Simulation summary

Calculations on orthorhombic YInO$_3$ with G₀W₀@r²SCAN (with r²SCAN's spin-orbit coupling added) yield a calculated least direct gap by G0W0 with spin-orbit coupling of 4.73 eV and a calculated excess of the least direct gap over the band gap by G0W0 with spin-orbit coupling of 0.00 eV.
With G₀W₀@r²SCAN (with r²SCAN's spin-orbit coupling added), we obtain for CsW$_3$S$_7$ (space group #5) a calculated least direct gap by G0W0 with spin-orbit coupling of 2.12 eV and a calculated excess of the least direct gap over the band gap by G0W0 with spin-orbit coupling of 0.05 eV.